Simulation summary

compound & symmetry & functional & remark & ΔH_mix relative to AuGaTe2 (I-42d) and AuGaSe2 (I-42d) [meV per atom] \\
\hline
Au2Ga2Te3Se & C2 & hybrid DFT (HSE06) & doubtful: the cell and its end members may not have kept one structure & 9.073 \\
Au2Ga2TeSe3 & C2 & vdW-DF3-opt2 & doubtful: the cell and its end members may not have kept one structure & -0.563 \\